Relaxed structures from a DFT study of the reaction RuO4 → Ru* + O* + O* + O* + O* (in which further bonds part too) on bare Ta(110)

They can include metastable forms and reference structures, such as a clean host or a free molecule. Learned potentials proposed many of the starting structures, and made any amorphous part.

A slab (O4RuTa64), relaxed in r2SCAN+rVV10 with the first 32 atoms held:
69
Lattice="11.4097 0 0 -3.8032 10.7572 0 0 0 25" pbc="T T F"
Ta 0.951 1.345 6
Ta 3.803 1.345 6
Ta 6.656 1.345 6
Ta 9.508 1.345 6
Ta 0 4.034 6
Ta 2.852 4.034 6
Ta 5.705 4.034 6
Ta 8.557 4.034 6
Ta -0.951 6.723 6
Ta 1.902 6.723 6
Ta 4.754 6.723 6
Ta 7.606 6.723 6
Ta -1.902 9.412 6
Ta 0.951 9.412 6
Ta 3.803 9.412 6
Ta 6.656 9.412 6
Ta 0 0 8.329
Ta 2.852 0 8.329
Ta 5.705 0 8.329
Ta 8.557 0 8.329
Ta -0.951 2.689 8.329
Ta 1.902 2.689 8.329
Ta 4.754 2.689 8.329
Ta 7.606 2.689 8.329
Ta -1.902 5.379 8.329
Ta 0.951 5.379 8.329
Ta 3.803 5.379 8.329
Ta 6.656 5.379 8.329
Ta -2.852 8.068 8.329
Ta 0 8.068 8.329
Ta 2.852 8.068 8.329
Ta 5.705 8.068 8.329
Ta 0.923 1.306 10.563
Ta 2.852 4.034 10.598
Ta 4.782 6.762 10.563
Ta 6.656 9.413 10.627
Ta 3.796 1.338 10.66
Ta 6.658 1.343 10.665
Ta 9.51 1.362 10.678
Ta -0.004 4.025 10.659
Ta 5.709 4.043 10.659
Ta 8.557 4.034 10.674
Ta -0.953 6.725 10.665
Ta 1.909 6.73 10.66
Ta 7.605 6.707 10.678
Ta -1.886 9.42 10.678
Ta 0.951 9.413 10.674
Ta 3.788 9.405 10.678
Ta 0.004 0.006 12.834
Ta 1.822 2.578 12.793
Ta 3.882 5.491 12.792
Ta 5.701 8.062 12.834
Ta 7.696 2.631 12.904
Ta 9.419 5.437 12.904
Ta -0.085 8.133 12.904
Ta 8.547 8.075 12.875
Ta 1.986 10.693 12.904
Ta 4.765 10.75 12.875
Ta 2.91 0.086 13.033
Ta 4.753 2.69 13.005
Ta -0.889 2.772 13.033
Ta 6.593 5.296 13.033
Ta 0.951 5.378 13.005
Ta 2.795 7.982 13.033
O 3.271 1.881 14.251
O 0.682 3.711 14.251
O 5.022 4.358 14.251
O 2.433 6.188 14.251
Ru 2.852 4.034 14.523

A slab (O4RuTa64), relaxed in r2SCAN+rVV10 with the first 32 atoms held:
69
Lattice="11.4097 0 0 -3.8032 10.7572 0 0 0 25" pbc="T T F"
Ta 0.951 1.345 6
Ta 3.803 1.345 6
Ta 6.656 1.345 6
Ta 9.508 1.345 6
Ta 0 4.034 6
Ta 2.852 4.034 6
Ta 5.705 4.034 6
Ta 8.557 4.034 6
Ta -0.951 6.723 6
Ta 1.902 6.723 6
Ta 4.754 6.723 6
Ta 7.606 6.723 6
Ta -1.902 9.412 6
Ta 0.951 9.412 6
Ta 3.803 9.412 6
Ta 6.656 9.412 6
Ta 0 0 8.329
Ta 2.852 0 8.329
Ta 5.705 0 8.329
Ta 8.557 0 8.329
Ta -0.951 2.689 8.329
Ta 1.902 2.689 8.329
Ta 4.754 2.689 8.329
Ta 7.606 2.689 8.329
Ta -1.902 5.379 8.329
Ta 0.951 5.379 8.329
Ta 3.803 5.379 8.329
Ta 6.656 5.379 8.329
Ta -2.852 8.068 8.329
Ta 0 8.068 8.329
Ta 2.852 8.068 8.329
Ta 5.705 8.068 8.329
Ta -0.018 4.03 10.631
Ta 2.815 4.047 10.634
Ta 8.557 4.044 10.638
Ta 5.671 4.063 10.639
Ta -0.959 6.713 10.645
Ta 1.876 6.735 10.64
Ta -1.903 9.419 10.644
Ta 3.788 9.417 10.612
Ta 0.951 1.341 10.651
Ta 3.82 1.361 10.665
Ta 6.665 1.361 10.688
Ta 9.501 1.369 10.652
Ta 4.71 6.739 10.656
Ta 7.584 6.717 10.683
Ta 0.956 9.429 10.657
Ta 6.651 9.423 10.651
Ta 1.953 2.631 12.845
Ta -0.015 8.04 12.815
Ta 4.668 2.839 12.909
Ta 3.634 5.408 12.94
Ta -2.849 8.118 12.887
Ta 5.715 8.09 12.871
Ta 2.842 8.171 12.941
Ta -3.683 10.683 12.93
Ta -0.942 10.725 12.919
Ta 5.566 0.188 12.958
Ta 0.835 5.295 12.96
Ta 6.35 5.52 12.955
Ta 9.282 5.471 12.989
Ta -0.94 2.689 13.111
Ta 7.559 2.845 13.051
Ta 4.727 10.727 13.057
O -0.68 4.47 14.033
O 7.803 4.624 14.042
O 3.106 9.848 14.013
O 10.224 0.905 14.119
Ru 8.456 1.644 14.872

A slab (O4RuTa64), relaxed in r2SCAN+rVV10 with the first 32 atoms held:
69
Lattice="11.4097 0 0 -3.8032 10.7572 0 0 0 25" pbc="T T F"
Ta 0.951 1.345 6
Ta 3.803 1.345 6
Ta 6.656 1.345 6
Ta 9.508 1.345 6
Ta 0 4.034 6
Ta 2.852 4.034 6
Ta 5.705 4.034 6
Ta 8.557 4.034 6
Ta -0.951 6.723 6
Ta 1.902 6.723 6
Ta 4.754 6.723 6
Ta 7.606 6.723 6
Ta -1.902 9.412 6
Ta 0.951 9.412 6
Ta 3.803 9.412 6
Ta 6.656 9.412 6
Ta 0 0 8.329
Ta 2.852 0 8.329
Ta 5.705 0 8.329
Ta 8.557 0 8.329
Ta -0.951 2.689 8.329
Ta 1.902 2.689 8.329
Ta 4.754 2.689 8.329
Ta 7.606 2.689 8.329
Ta -1.902 5.379 8.329
Ta 0.951 5.379 8.329
Ta 3.803 5.379 8.329
Ta 6.656 5.379 8.329
Ta -2.852 8.068 8.329
Ta 0 8.068 8.329
Ta 2.852 8.068 8.329
Ta 5.705 8.068 8.329
Ta 0.923 1.306 10.562
Ta 2.853 4.034 10.601
Ta 4.782 6.762 10.562
Ta 6.656 9.413 10.626
Ta 3.795 1.338 10.66
Ta 6.658 1.343 10.666
Ta 9.51 1.361 10.677
Ta -0.004 4.024 10.66
Ta 5.709 4.044 10.659
Ta 8.557 4.034 10.674
Ta -0.953 6.725 10.666
Ta 1.909 6.73 10.66
Ta 7.604 6.707 10.677
Ta -1.886 9.42 10.678
Ta 0.951 9.413 10.675
Ta 3.788 9.405 10.678
Ta 0.004 0.005 12.835
Ta 1.821 2.575 12.795
Ta 3.884 5.493 12.796
Ta 5.702 8.062 12.835
Ta 7.696 2.631 12.905
Ta 9.418 5.437 12.905
Ta -0.085 8.133 12.904
Ta 8.545 8.077 12.875
Ta 1.987 10.692 12.905
Ta 4.766 10.749 12.875
Ta 2.908 0.085 13.032
Ta 4.753 2.691 13.004
Ta -0.89 2.771 13.032
Ta 6.596 5.299 13.031
Ta 0.953 5.378 13.004
Ta 2.796 7.983 13.032
O 3.271 1.882 14.251
O 0.684 3.711 14.251
O 5.02 4.356 14.251
O 2.434 6.185 14.251
Ru 2.852 4.033 14.522

A slab (O4RuTa64), relaxed in r2SCAN+rVV10 with the first 32 atoms held:
69
Lattice="11.4097 0 0 -3.8032 10.7572 0 0 0 25" pbc="T T F"
Ta 0.951 1.345 6
Ta 3.803 1.345 6
Ta 6.656 1.345 6
Ta 9.508 1.345 6
Ta 0 4.034 6
Ta 2.852 4.034 6
Ta 5.705 4.034 6
Ta 8.557 4.034 6
Ta -0.951 6.723 6
Ta 1.902 6.723 6
Ta 4.754 6.723 6
Ta 7.606 6.723 6
Ta -1.902 9.412 6
Ta 0.951 9.412 6
Ta 3.803 9.412 6
Ta 6.656 9.412 6
Ta 0 0 8.329
Ta 2.852 0 8.329
Ta 5.705 0 8.329
Ta 8.557 0 8.329
Ta -0.951 2.689 8.329
Ta 1.902 2.689 8.329
Ta 4.754 2.689 8.329
Ta 7.606 2.689 8.329
Ta -1.902 5.379 8.329
Ta 0.951 5.379 8.329
Ta 3.803 5.379 8.329
Ta 6.656 5.379 8.329
Ta -2.852 8.068 8.329
Ta 0 8.068 8.329
Ta 2.852 8.068 8.329
Ta 5.705 8.068 8.329
Ta 3.814 1.388 10.582
Ta 2.823 4.041 10.641
Ta 4.769 6.713 10.649
Ta -1.94 9.388 10.582
Ta 0.944 9.417 10.645
Ta 6.639 9.438 10.641
Ta 6.645 1.344 10.652
Ta 0.924 1.363 10.669
Ta 9.478 1.356 10.672
Ta 5.693 4.019 10.681
Ta 8.546 4.042 10.674
Ta -0.02 4.059 10.672
Ta -0.954 6.734 10.651
Ta 1.901 6.72 10.651
Ta 7.617 6.739 10.68
Ta 3.806 9.414 10.651
Ta 2.773 0.056 12.743
Ta 2.943 8.004 12.848
Ta 7.521 2.658 12.9
Ta 10.344 2.771 12.925
Ta 3.814 5.311 12.856
Ta 0.94 5.44 12.93
Ta 6.673 5.367 12.883
Ta -1.9 5.471 12.9
Ta 5.772 8.08 12.857
Ta 4.693 10.747 12.93
Ta 11.254 0.107 12.961
Ta 4.636 2.605 12.997
Ta 1.749 2.801 12.961
Ta 0.082 8.101 12.959
Ta -2.813 8.205 12.997
Ta 1.898 10.668 12.96
O 3.074 1.62 14.129
O 0.265 9.896 14.125
O -2.406 10.007 14.128
Ru 2.788 0.042 15.534
O 2.652 0.117 17.178

A slab (O4RuTa64), relaxed in r2SCAN+rVV10 with the first 32 atoms held:
69
Lattice="11.4097 0 0 -3.8032 10.7572 0 0 0 25" pbc="T T F"
Ta 0.951 1.345 6
Ta 3.803 1.345 6
Ta 6.656 1.345 6
Ta 9.508 1.345 6
Ta 0 4.034 6
Ta 2.852 4.034 6
Ta 5.705 4.034 6
Ta 8.557 4.034 6
Ta -0.951 6.723 6
Ta 1.902 6.723 6
Ta 4.754 6.723 6
Ta 7.606 6.723 6
Ta -1.902 9.412 6
Ta 0.951 9.412 6
Ta 3.803 9.412 6
Ta 6.656 9.412 6
Ta 0 0 8.329
Ta 2.852 0 8.329
Ta 5.705 0 8.329
Ta 8.557 0 8.329
Ta -0.951 2.689 8.329
Ta 1.902 2.689 8.329
Ta 4.754 2.689 8.329
Ta 7.606 2.689 8.329
Ta -1.902 5.379 8.329
Ta 0.951 5.379 8.329
Ta 3.803 5.379 8.329
Ta 6.656 5.379 8.329
Ta -2.852 8.068 8.329
Ta 0 8.068 8.329
Ta 2.852 8.068 8.329
Ta 5.705 8.068 8.329
Ta 3.831 1.338 10.642
Ta 2.842 3.991 10.582
Ta 1.908 6.719 10.645
Ta 4.792 6.748 10.582
Ta 7.622 6.699 10.642
Ta -1.917 9.424 10.649
Ta 6.675 1.32 10.671
Ta 9.518 1.337 10.674
Ta 0.961 1.36 10.681
Ta 0.01 4.035 10.652
Ta 5.731 4.015 10.669
Ta 8.586 4.024 10.672
Ta -0.954 6.722 10.65
Ta 0.95 9.416 10.651
Ta 3.805 9.403 10.652
Ta 6.645 9.397 10.681
Ta 3.884 5.322 12.746
Ta -0.09 8.131 12.847
Ta 11.391 0.012 12.883
Ta 2.839 0.068 12.856
Ta 7.721 2.608 12.926
Ta -0.868 2.723 12.9
Ta -1.841 5.39 12.93
Ta 8.491 8.059 12.857
Ta 1.911 10.696 12.93
Ta 4.751 10.667 12.9
Ta 4.907 2.577 12.961
Ta 2.018 2.773 12.996
Ta 6.812 5.272 12.961
Ta 0.955 5.468 12.961
Ta 5.665 7.931 12.996
Ta 2.769 8.034 12.96
O 3.576 3.753 14.128
O 5.261 6.135 14.128
O 2.589 6.236 14.124
Ru 3.88 5.325 15.531
O 4.049 5.211 17.171

A slab (O4RuTa64), relaxed in r2SCAN+rVV10 with the first 32 atoms held:
69
Lattice="11.4097 0 0 -3.8032 10.7572 0 0 0 25" pbc="T T F"
Ta 0.951 1.345 6
Ta 3.803 1.345 6
Ta 6.656 1.345 6
Ta 9.508 1.345 6
Ta 0 4.034 6
Ta 2.852 4.034 6
Ta 5.705 4.034 6
Ta 8.557 4.034 6
Ta -0.951 6.723 6
Ta 1.902 6.723 6
Ta 4.754 6.723 6
Ta 7.606 6.723 6
Ta -1.902 9.412 6
Ta 0.951 9.412 6
Ta 3.803 9.412 6
Ta 6.656 9.412 6
Ta 0 0 8.329
Ta 2.852 0 8.329
Ta 5.705 0 8.329
Ta 8.557 0 8.329
Ta -0.951 2.689 8.329
Ta 1.902 2.689 8.329
Ta 4.754 2.689 8.329
Ta 7.606 2.689 8.329
Ta -1.902 5.379 8.329
Ta 0.951 5.379 8.329
Ta 3.803 5.379 8.329
Ta 6.656 5.379 8.329
Ta -2.852 8.068 8.329
Ta 0 8.068 8.329
Ta 2.852 8.068 8.329
Ta 5.705 8.068 8.329
Ta 0.954 1.334 10.629
Ta 3.813 1.346 10.646
Ta 0.016 4.036 10.626
Ta 2.855 4.032 10.642
Ta 5.697 4.045 10.639
Ta -0.958 6.725 10.635
Ta 1.894 6.716 10.647
Ta -1.901 9.416 10.636
Ta 3.795 9.407 10.645
Ta 6.681 1.341 10.673
Ta 9.522 1.334 10.664
Ta 8.558 4.024 10.654
Ta 4.761 6.731 10.661
Ta 7.607 6.726 10.654
Ta 0.953 9.412 10.66
Ta 6.648 9.409 10.656
Ta 0.905 5.425 12.834
Ta 4.768 10.644 12.847
Ta 2.822 0.044 12.88
Ta 5.646 0.052 12.868
Ta -0.807 2.676 12.901
Ta 1.924 2.694 12.863
Ta -1.864 5.336 12.851
Ta 6.708 5.287 12.924
Ta -2.823 8.034 12.886
Ta -0.104 8.122 12.898
Ta -3.768 10.705 12.87
Ta 7.823 2.569 12.959
Ta 4.845 2.709 12.968
Ta 3.751 5.405 13.079
Ta 5.775 8.021 13.2
Ta 2.715 8.136 13.156
O 6.371 3.582 13.985
O 3.831 5.22 15.036
Ru 4.18 7.06 15.076
O 2.66 8.145 15.105
O 5.779 8.008 15.164

A slab (O4RuTa64), relaxed in r2SCAN+rVV10 with the first 32 atoms held:
69
Lattice="11.4097 0 0 -3.8032 10.7572 0 0 0 25" pbc="T T F"
Ta 0.951 1.345 6
Ta 3.803 1.345 6
Ta 6.656 1.345 6
Ta 9.508 1.345 6
Ta 0 4.034 6
Ta 2.852 4.034 6
Ta 5.705 4.034 6
Ta 8.557 4.034 6
Ta -0.951 6.723 6
Ta 1.902 6.723 6
Ta 4.754 6.723 6
Ta 7.606 6.723 6
Ta -1.902 9.412 6
Ta 0.951 9.412 6
Ta 3.803 9.412 6
Ta 6.656 9.412 6
Ta 0 0 8.329
Ta 2.852 0 8.329
Ta 5.705 0 8.329
Ta 8.557 0 8.329
Ta -0.951 2.689 8.329
Ta 1.902 2.689 8.329
Ta 4.754 2.689 8.329
Ta 7.606 2.689 8.329
Ta -1.902 5.379 8.329
Ta 0.951 5.379 8.329
Ta 3.803 5.379 8.329
Ta 6.656 5.379 8.329
Ta -2.852 8.068 8.329
Ta 0 8.068 8.329
Ta 2.852 8.068 8.329
Ta 5.705 8.068 8.329
Ta 0.927 1.304 10.601
Ta 6.651 1.342 10.643
Ta 9.504 1.347 10.625
Ta 8.553 4.022 10.63
Ta 2.843 4.055 10.596
Ta -0.968 6.731 10.645
Ta 7.598 6.715 10.638
Ta 4.757 6.753 10.601
Ta 3.804 9.419 10.645
Ta 6.653 9.428 10.632
Ta 3.79 1.366 10.656
Ta 0.003 4.046 10.674
Ta 5.683 4.033 10.672
Ta 1.895 6.724 10.656
Ta -1.905 9.412 10.664
Ta 0.96 9.416 10.785
Ta 7.595 2.624 12.844
Ta 1.789 2.704 12.785
Ta 11.387 0 12.905
Ta 10.402 2.707 12.888
Ta 6.735 5.275 12.862
Ta 9.485 5.396 12.856
Ta 5.715 7.978 12.928
Ta 8.426 8.05 12.921
Ta -0.319 8.172 12.945
Ta 4.795 10.739 12.936
Ta 2.811 0.106 12.983
Ta 3.818 5.482 12.976
Ta 5.753 0.166 13.122
Ta 4.675 2.763 13.057
Ta 0.952 5.493 13.071
Ta 2.651 8.159 13.067
O 4.214 7.216 14.024
O 4.261 0.983 14.125
O 1.16 7.282 14.059
O 3.35 9.826 14.065
Ru 2.678 4.06 14.568

A slab (O4RuTa64), relaxed in r2SCAN+rVV10 with the first 32 atoms held:
69
Lattice="11.4097 0 0 -3.8032 10.7572 0 0 0 25" pbc="T T F"
Ta 0.951 1.345 6
Ta 3.803 1.345 6
Ta 6.656 1.345 6
Ta 9.508 1.345 6
Ta 0 4.034 6
Ta 2.852 4.034 6
Ta 5.705 4.034 6
Ta 8.557 4.034 6
Ta -0.951 6.723 6
Ta 1.902 6.723 6
Ta 4.754 6.723 6
Ta 7.606 6.723 6
Ta -1.902 9.412 6
Ta 0.951 9.412 6
Ta 3.803 9.412 6
Ta 6.656 9.412 6
Ta 0 0 8.329
Ta 2.852 0 8.329
Ta 5.705 0 8.329
Ta 8.557 0 8.329
Ta -0.951 2.689 8.329
Ta 1.902 2.689 8.329
Ta 4.754 2.689 8.329
Ta 7.606 2.689 8.329
Ta -1.902 5.379 8.329
Ta 0.951 5.379 8.329
Ta 3.803 5.379 8.329
Ta 6.656 5.379 8.329
Ta -2.852 8.068 8.329
Ta 0 8.068 8.329
Ta 2.852 8.068 8.329
Ta 5.705 8.068 8.329
Ta 0.93 1.337 10.597
Ta 0.019 4.05 10.633
Ta 2.877 4.06 10.611
Ta 1.892 6.705 10.647
Ta 4.763 6.69 10.643
Ta -0.958 6.757 10.634
Ta -1.898 9.446 10.62
Ta 0.958 9.409 10.624
Ta 3.822 9.371 10.618
Ta 6.66 9.399 10.635
Ta 6.688 1.295 10.657
Ta 9.526 1.321 10.673
Ta 3.816 1.359 10.661
Ta 5.727 4.016 10.67
Ta 7.612 6.712 10.693
Ta 8.584 4.02 10.766
Ta 1.968 2.654 12.778
Ta -0.096 8.158 12.843
Ta 0.028 0.03 12.888
Ta 2.885 0.031 12.921
Ta 7.908 2.328 12.948
Ta 2.782 8.013 12.92
Ta -2.882 8.223 12.877
Ta 4.801 10.495 12.915
Ta 1.933 10.651 12.89
Ta -0.817 2.811 12.982
Ta 6.818 5.118 13.031
Ta -1.899 5.628 12.967
Ta 5.724 7.911 12.95
Ta 4.973 2.597 13.102
Ta 3.921 5.237 13.07
Ta 0.991 5.413 13.141
O 5.432 6.25 14.042
O 6.613 3.407 14.062
O -0.605 4.518 14.056
O 2.505 6.386 14.078
Ru 3.262 3.34 14.656
